trigonal Ca3Al3SbSi2O14 in P321
functional: r2SCAN
shear modulus: 50 GPa
Young's modulus: 131 GPa

pyrite-type MgSe2
functional: the RPA on the volume (on r²SCAN's orbitals)
volume by the RPA: 22.31 Å³ per atom

rhombohedral Ba6Ga5N in R-3c
functional: r2SCAN
density: 5.21 g/cm³
energy above competing phases: -37 meV/atom
cohesive energy: 3.17 eV/atom
states at Fermi level: 0.55 per eV per atom
measured: density 5.21 g/cm³ (trigonal, calculated from X-ray cell)

orthorhombic Ca2BiO2(AsO4) in Cmc2_1, (221) facet
functional: r2SCAN
surface energy: 0.8 J/m²

BaNiZn2 in Cmcm
functional: r2SCAN
energy of formation: -0.2 eV per atom

trigonal VFe3Si2 in P-3m1
functional: r2SCAN
shear modulus: 143 GPa
Young's modulus: 357 GPa

rhombohedral Al2PN in R-3m
functional: r2SCAN
density: 2.62 g/cm³
cohesive energy: 4.64 eV/atom

trigonal SiH in P-3m1
functional: r²SCAN+rVV10
density: 1.49 g/cm³
energy above competing phases: 49 meV/atom
cohesive energy: 3.53 eV/atom

Ti3Ni4As4 in Immm, double counting: fixed, bands: r2scan, kelvin: 600
functional: r²SCAN+DMFT at 600 K with a fixed double counting
magnetic ions' share of the states at the poorer edge of the gap by DMFT, taken as 0 if there is no gap or a wide band sets it: 0.00 %

orthorhombic SrCaAl4O8 in Imm2
functional: r2SCAN
density: 3.40 g/cm³
energy above competing phases: 7 meV/atom
cohesive energy: 6.24 eV/atom

monoclinic C6O2F4 (tetrafluorobenzoquinone) in P2_1/c, (102) facet
functional: r²SCAN+rVV10
surface energy: 0.1 J/m²

monoclinic NaGaP in C2/m
functional: HSE06
calculated band gap: 1.1 eV

trigonal AgMgFeF6 in P-31c
functional: HSE06
calculated band gap: 3.8 eV

cubic SiF4 (silicon(IV) fluoride) in I-43m
functional: r²SCAN+rVV10
energy of formation: -3.4 eV per atom

rhombohedral Bi2Po3(01-18) slab in R-3m
functional: r²SCAN+rVV10
surface energy: 0.3 J/m²

1T-ZrSe2 in P-3m1
functional: AFQMC on cohesion (against r²SCAN+rVV10)
correction by AFQMC to the cohesive energy: 0.03 eV per atom

monoclinic CuC6H10O4N2·2H2O in P2_1
functional: r²SCAN+rVV10
calculated band gap: 1.7 eV

trigonal TiVGaN in P-3m1
functional: r²SCAN+DMFT at 600 K with a fixed double counting, paramagnetic
paramagnet's gap by DMFT: 0.0 eV
mass enhancement by DMFT: 1.24
electronic heat capacity coefficient γ by DMFT, per formula unit: 5.4 mJ/(mol K²)
largest instantaneous local moment along one axis by DMFT: 1.82 μB
paramagnet's largest lasting local moment along one axis by DMFT: 0.18 μB

Dy2V2O7 in Fd-3m, (331) surface
functional: r2SCAN
surface energy: 1.1 J/m²

Y3AlO6 in Cmc21
functional: diffusion Monte Carlo on cohesion (with LDA's fixed nodes)
cohesive energy by diffusion Monte Carlo: 7.185 eV per atom

hexagonal BaMg6Hg4 in P-6m2
functional: r2SCAN
volume: 24 Å³ per atom

tetragonal NdCdIn2 in P4/mmm
functional: r2SCAN
remark: 4f levels left out
calculated band gap: 0.0 eV

trigonal Mg2ZnP2(10-12) slab in P3m1
functional: r2SCAN
surface energy: 0.7 J/m²

triclinic Ba3SrSb2O9(2-10) slab in P-1
functional: r2SCAN
surface energy: 1.0 J/m²

rhombohedral Sr3CaRhO6 in R-3c
functional: r2SCAN
shear modulus: 62 GPa
Young's modulus: 157 GPa

monoclinic Sr2MgTeO6 in C2/m
functional: HSE06
calculated band gap: 4.6 eV

hexagonal Sr3TlN in P6_3/mmc
functional: r²SCAN+rVV10
net moment: 0.0 μB per atom

WFe2 Laves phase
functional: r2SCAN
tensile strain at the peak stress: 32 %
ideal tensile strength along c: 39.7 GPa

hexagonal NiTa3S6 in P6_322
functional: r2SCAN
bulk modulus: 93 GPa

V3Cr2B6 in Cmmm, (101) surface, no spin
functional: r2SCAN
work function: 4.8 eV

tetragonal MgPd8 in I4/mmm
functional: r2SCAN
density: 10.78 g/cm³
energy above competing phases: 4 meV/atom
cohesive energy: 4.06 eV/atom
states at Fermi level: 1.35 per eV per atom

Fe3Ni4Ga in I4/mmm
functional: r²SCAN with spin-orbit coupling in second variation
orbital moment of the most magnetic atom in r2SCAN: 0.041 μB